{"formula": "Sc₆Se₂Te₃S", "sg": "C2, monoclinic", "xc": "DFT (r2SCAN)", "ΔH_mix relative to Sc₃SeS₂ (Immm) and Sc₃SeTe₂ (Immm) [meV atom⁻¹]": -15.49}